First-principles data

When N substituting for one Si atom at a depth of 5.0 Å in Ni/Si-terminated NiSi(010) (axes chosen so that b < a < c) is calculated with rev-vdW-DF2, the height h of N above the top atoms of the bare surface is -5.09 Å, the distance of N from the ideal lattice position is 0.71 Å, the N–Si nearest-neighbour distance is 1.93 Å, the N–Ni nearest-neighbour distance is 1.96 Å, the partial charge on N from Bader analysis is -1.50 e and the maximum host-atom displacement is 0.38 Å. We ran rev-vdW-DF2 on Ni adsorbed on free-standing monolayer 1T-HfS2 (remark: not checked against measurements) and found that its binding energy of the free neutral atom to the sheet (positive if bound) is 4.45 eV. When the ligand transfer F* + Hhfac → hfac* + HF, which hands hfac to a top In atom (originally bonded to 3 O and 3 F) on fluorinated bixbyite In2O3(111), with 3.4 F per nm² (1.78 nm² cell) is calculated with r2SCAN+rVV10 (remark: the ligand ends on another atom), the O-In distance in the product between the atoms that were meant to bond is 4.19 Å. We ran RPBE ΔSCF on r2SCAN+rVV10 geometries on a Ti atom (bonded to 4 F) of gaseous titanium tetrafluoride (TiF4) (isolated molecule) (remark: its calibration, in a metal, may not carry over; less sure for a transition metal in a compound) and found that its titanium 2p3/2 ionisation energy referred to the vacuum level and calibrated against one measured line is 466.92 eV. When gaseous MnBr(CO) (name: bromo(carbonyl)manganese) is calculated with ωB97M-V//ωB97X-D3(BJ) (remark: not checked against measurements; spin-contaminated), the EA_v is 1.22 eV. We ran LAK on r2SCAN geometries on an O atom (bonded to 3 In and 1 Zn at 1.99 to 2.31 Å) in amorphous mixed oxide of indium, gallium and zinc in the atomic proportions 3:1:2 (defect-free quenched configuration #7) (remark: such values missed their lab check; a learned potential made the glass) and found that its ¹⁷O quadrupole coupling constant (C_Q) is 2.53 MHz. We ran DFT (PBEsol) on 3-atom rhodium cluster on the (0001) surface of ruthenium (most stable configuration found, no reaction with the surface) (remark: the same calculation in r2SCAN+rVV10 missed its lab check; a cluster changed between flat and heaped in this method) and found that its energy gain per atom on clustering of isolated adatoms (positive if clustering is favourable) is 0.33 eV, its ΔE for detaching one adatom to infinite separation on the surface is 0.63 eV, its E_form per atom (vs. bulk metal) is 0.63 eV and its binding energy per atom relative to free atoms (positive = bound) is 6.04 eV. We ran r2SCAN + dilute-defect thermodynamics on the V_Lu defect in intermetallic Al3Lu (Pm-3m) (remark: not checked against measurements) and found that its E_f,eff (low T, stoichiometric composition) is 1.29 eV. When the gas-phase dissociative ionization e⁻ + RuHCl2 → RuHCl⁺ + Cl + 2 e⁻ is calculated with ωB97M-V//ωB97X-D3(BJ) (remark: not checked against measurements), the reaction threshold energy from thermochemistry at 0 K is 12.29 eV. We ran HSE06 on r2SCAN geometries on a Zn atom (bonded to 5 O; 3.38 Å from the defect) at interstitial H (charge -1; as H on metal; nearest metals Zn at 1.7 Å, In at 1.8 Å, Zn at 2.6 Å, Ga at 3.2 Å and Zn at 3.2 Å) in amorphous mixed oxide of indium, gallium and zinc in the atomic proportions 1:1:4 (remark: such values missed their lab check; a learned potential made the glass; usually not the lowest form at this charge) and found that its nuclear quadrupole coupling constant C_Q of ⁶⁷Zn is 16.5 MHz. When an isolated pair of neutral C and K atoms (lowest electronic state found, head-on collision, by centre-of-mass energy) is calculated with scalar-relativistic CCSD(T) (remark: not checked against measurements), the minimum approach distance at an energy of 1 eV is 1.774 Å, the minimum approach distance at an energy of 3 eV is 1.574 Å, the minimum approach distance at an energy of 10 eV is 1.234 Å, the minimum approach distance at an energy of 30 eV is 0.979 Å, the minimum approach distance at an energy of 100 eV is 0.742 Å and the minimum approach distance at an energy of 300 eV is 0.519 Å. We ran r2SCAN+rVV10 on the band of the antisymmetric deformation of CH3 bonded to Al and Si (mixed with the antisymmetric deformation of CH3 bonded to Si; 2 modes per cell) at the reacting site after the step SiMe3(NMe2) → SiMe3* + NMe2* on bare AlN(10-10) (cell area 0.9 nm²) (remark: the product may have lower forms) and found that its contrib. of named motion to band is 51 %.